{"formula": "CsKMoBr6 (cesium potassium molybdenum bromide)", "sg": "P312, #149", "xc": "HSE06", "computed least direct gap [eV]": 1.55}
{"formula": "PtCu4Au2 intermetallic", "sg": "I4/mmm, #139", "xc": "r²SCAN", "mean Bader basin volume (Pt) [Å³]": 17.6, "mean Bader basin volume (Cu) [Å³]": 12.3, "mean Bader basin volume (Au) [Å³]": 19.7}
{"formula": "Ca2Pd6Sb3 (calcium palladium antimonide)", "sg": "P-62m, #189", "xc": "r²SCAN", "states at the Fermi level per eV per atom of its element (Ca 3d)": 0.20, "states at the Fermi level per eV per atom of its element (Pd 4d)": 0.18, "states at the Fermi level per eV per atom of its element (Sb 5s)": 0.032, "states at the Fermi level per eV per atom of its element (Sb 5p)": 0.27}
{"formula": "CrSn2Se4 (chromium tin selenide)", "sg": "Pbam, #55", "xc": "r²SCAN", "computed band gap with spin-orbit coupling [eV]": 0.00}
{"formula": "Y4ScRu5 intermetallic", "sg": "P4/mmm, #123", "xc": "r²SCAN", "unscreened plasma energy of free electrons [eV]": 6.53, "least unscreened plasma energy over polarisations [eV]": 5.97, "lowest plasmon [eV]": 10.87, "sunlight absorbed by an opaque piece [%]": 40, "daylight through a 10 nm film [%]": 38, "width of hyperbolic range [eV]": 0.00}
{"formula": "CaPt2As2", "sg": "P4/nmm", "xc": "r²SCAN", "unscreened plasma energy of free electrons [eV]": 4.11, "least unscreened plasma energy over polarisations [eV]": 2.96, "lowest plasmon [eV]": 15.03, "plasmonic quality −ε1/ε2 at 633 nm": 0.58, "sunlight absorbed by an opaque piece [%]": 43, "daylight through a 10 nm film [%]": 41}
{"formula": "K3Y3TiSe8 (potassium yttrium titanium selenide)", "sg": "R-3m, #166", "xc": "r2SCAN+rVV10", "mean Bader basin volume (K) [Å³]": 21.7, "mean Bader basin volume (Y) [Å³]": 15.1, "mean Bader basin volume (Ti) [Å³]": 10.2, "mean Bader basin volume (Se) [Å³]": 37.9}
{"formula": "CsCuAuBr6 (cesium copper gold bromide)", "sg": "P1, #1", "xc": "r2SCAN+rVV10", "nearest neighbours (Cu–Br) [Å]": 2.34, "nearest neighbours (Au–Br) [Å]": 2.42, "nearest neighbours (Cs–Br) [Å]": 3.60}
{"formula": "ScTiCu4Zn2", "sg": "P4/mmm", "xc": "r²SCAN", "states at the Fermi level per eV per atom of its element (Sc 3d)": 0.96, "states at the Fermi level per eV per atom of its element (Ti 3d)": 1.45, "states at the Fermi level per eV per atom of its element (Cu 3d)": 0.12, "states at the Fermi level per eV per atom of its element (Zn 3d)": 0.013}
{"formula": "SrCa2AgN", "sg": "P4/mmm", "xc": "r2SCAN+rVV10", "elastic constant (C11) [GPa]": 103, "elastic constant (C12) [GPa]": 26.9, "elastic constant (C13) [GPa]": 23.8, "elastic constant (C33) [GPa]": 91.0, "elastic constant (C44) [GPa]": 21.3, "elastic constant (C66) [GPa]": 24.3}
{"formula": "VPd14Sn intermetallic", "sg": "P4/mmm, #123", "xc": "r²SCAN", "volume [Å³ per atom]": 15}
{"formula": "SmZn3 intermetallic", "sg": "Pnma, #62", "xc": "r²SCAN", "absorption of a small sphere in water (400 to 700 nm) [μm²/μm³]": 14, "absorption of a small sphere in water (700 to 1350 nm) [μm²/μm³]": 4.9}